Simulation summary

crystal  system  functional  remark  result
amorphous gallium zinc oxide with an atomic Ga:Zn ratio of 1:1  metal atom (of those within 4 Å) whose 1s level changes most at interstitial H (charge +1)  HSE06 ΔSCF on r2SCAN geometries  not checked against measurements; a learned potential made the glass; some sites include a lasting rearrangement of the glass  1-sigma scatter of the Ga 2p core-electron binding energy shift (ΔCEBE) across 5 sites where the atom concerned is gallium 0.27 eV
amorphous indium gallium zinc oxide with an atomic ratio of In:Ga:Zn = 2:1:1  metal atom (of those within 4 Å) whose 1s level changes most at interstitial H (charge +1)  r2SCAN ΔSCF  not checked against measurements; a learned potential made the glass  1-sigma scatter of the Ga 2p core-electron binding energy shift (ΔCEBE) across 4 sites where the atom concerned is gallium 0.20 eV
amorphous indium gallium zinc oxide with an atomic ratio of In:Ga:Zn = 1:1:2  nearest metal to an H on metal at interstitial H (charge -1)  LAK ΔSCF on r2SCAN geometries  not checked against measurements; a learned potential made the glass; some sites include a lasting rearrangement of the glass; most sites probably have a lower form  1-sigma scatter of the Ga 2p core-electron binding energy shift (ΔCEBE) across 5 sites where the atom concerned is gallium 0.22 eV; 1-sigma scatter of the Zn 2p core-electron binding energy shift (ΔCEBE) across 14 sites where the atom concerned is zinc 0.28 eV
amorphous In-Ga-Zn oxide (In:Ga:Zn = 1:2:1)  nearest metal to an H on metal at interstitial H (charge -1)  LAK ΔSCF on r2SCAN geometries  not checked against measurements; a learned potential made the glass; most sites include a lasting rearrangement of the glass; most sites probably have a lower form  1-sigma scatter of the Ga 2p core-electron binding energy shift (ΔCEBE) across 5 sites where the atom concerned is gallium 0.32 eV; 1-sigma scatter of the Zn 2p core-electron binding energy shift (ΔCEBE) across 8 sites where the atom concerned is zinc 0.26 eV
amorphous indium gallium oxide with an atomic In:Ga ratio of 1:5  metal atom (of those within 4 Å) whose 1s level changes most at an O vacancy (charge +2)  r2SCAN ΔSCF  not checked against measurements; a learned potential made the glass; some sites include a lasting rearrangement of the glass  1-sigma scatter of the Ga 2p core-electron binding energy shift (ΔCEBE) across 6 sites where the atom concerned is gallium 0.27 eV
amorphous indium gallium zinc oxide with an atomic ratio of In:Ga:Zn = 2:3:1  nearest metal to an H on metal at interstitial H (charge -1)  r2SCAN ΔSCF  not checked against measurements; a learned potential made the glass; most sites include a lasting rearrangement of the glass; most sites probably have a lower form  1-sigma scatter of the Ga 2p core-electron binding energy shift (ΔCEBE) across 4 sites where the atom concerned is gallium 0.13 eV
melt-quenched amorphous InGaZnO4 (quench rate 270 K/ps)  nearest metal to an H on metal at an O vacancy holding two H (charge +2)  r2SCAN ΔSCF  not checked against measurements; a learned potential made the glass; some sites include a lasting rearrangement of the glass  1-sigma scatter of the Ga 2p core-electron binding energy shift (ΔCEBE) across 5 sites where the atom concerned is gallium 0.17 eV
amorphous gallium zinc oxide with an atomic Ga:Zn ratio of 2:1  nearest metal to an H on metal at an O vacancy holding one H (charge +1)  LAK ΔSCF on r2SCAN geometries  not checked against measurements; a learned potential made the glass; some sites include a lasting rearrangement of the glass  1-sigma scatter of the Ga 2p core-electron binding energy shift (ΔCEBE) across 6 sites where the atom concerned is gallium 0.48 eV
amorphous indium gallium zinc oxide with an atomic ratio of In:Ga:Zn = 4:2:3  nearest metal to an H on metal at an O vacancy holding one H (charge +1)  HSE06 ΔSCF on r2SCAN geometries  not checked against measurements; a learned potential made the glass; some sites include a lasting rearrangement of the glass  1-sigma scatter of the Ga 2p core-electron binding energy shift (ΔCEBE) across 7 sites where the atom concerned is gallium 0.14 eV; 1-sigma scatter of the Zn 2p core-electron binding energy shift (ΔCEBE) across 4 sites where the atom concerned is zinc 0.07 eV
amorphous In-Ga-Zn oxide (In:Ga:Zn = 1:1:4)  nearest metal to an H on metal at an O vacancy holding one H (charge +1)  r2SCAN ΔSCF  not checked against measurements; a learned potential made the glass; some sites include a lasting rearrangement of the glass  1-sigma scatter of the Ga 2p core-electron binding energy shift (ΔCEBE) across 5 sites where the atom concerned is gallium 0.19 eV; 1-sigma scatter of the Zn 2p core-electron binding energy shift (ΔCEBE) across 6 sites where the atom concerned is zinc 0.16 eV
amorphous indium gallium zinc oxide with an atomic ratio of In:Ga:Zn = 1:3:6  nearest metal to an H on metal at an O vacancy holding two H (charge +2)  r2SCAN ΔSCF  not checked against measurements; a learned potential made the glass; some sites aren't minima in HSE06; some sites include a lasting rearrangement of the glass  1-sigma scatter of the Ga 2p core-electron binding energy shift (ΔCEBE) across 4 sites where the atom concerned is gallium 0.22 eV